DFT results

compound & symmetry & system & experimental value & functional & result \\
\hline
orthorhombic K$_{2}$Ca$_{3}$Cu$_{2}$O$_{10}$C$_{2}$ & Cmce, no. 64 & - & - & r²SCAN & net magnetic moment μ 0.00 Bohr magnetons per atom \\
CeYS2 & R-3m & - & - & PBE & rigidity modulus 47 GPa; elastic modulus 119 GPa \\
cubic RuTaGe & F$\bar{4}$3m, no. 216 & - & - & the learned potential PET-MAD, at its own relaxed structure and not DFT's & average atomic volume at the MLIP-relaxed geometry 17.70 Å³/atom; MLFF formation energy at the MLFF-optimized geometry -0.321 eV atom⁻¹; energy relative to competing phases after MLIP-only relaxation 87 meV atom⁻¹ \\
cubic GaLiK$_{2}$F$_{6}$ & Fm$\bar{3}$m, no. 225 & - & - & r²SCAN & volume per atom 12.4 Å³/atom \\
Rb2Te & P-3m1 & - & Rb2Te (phase not stated): density = 3.62 g/cm³ (pycnometric) & r²SCAN+rVV10 & density ρ 3.79 g/cc; cohesive energy (E$_{coh}$) 2.46 eV atom⁻¹ \\
trigonal HfP$_{2}$O$_{6}$F$_{2}$ & P$\bar{3}$m1, no. 164 & - & - & HSE06 & theoretical band gap 6.73 eV \\
low quartz (SiO$_{2}$) & - & - & band gap = 8.9 eV (hexagonal, direct) & PBE0 & E$_{g}$^PBE0 8.55 eV \\
monoclinic Pb$_{2}$OI$_{2}$ & C2/m, no. 12 & - & - & HSE06 & theoretical minimum direct energy gap 2.99 eV \\
tetragonal CuLaOS & P4/nmm, no. 129 & gap: HSE06, wavelength: 589, thickness: 500 & - & r²SCAN & theoretical Kane energy parameter of the lowest vertical band-to-band transition 0.00 eV \\
hexagonal Bi$_{3}$PbK$_{2}$ & P6$_{3}$/mmc, no. 194 & - & - & r²SCAN & net magnetic moment μ 0.00 Bohr magnetons per atom \\
MoFeO4 & I4_1md & - & - & r²SCAN+U & theoretical minimum direct energy gap 1.33 eV \\
triclinic H$_{2}$S$_{2}$Br$_{2}$ & P$\bar{1}$, no. 2 & - & - & r²SCAN+D4 & volume per atom 20.8 Å³/atom \\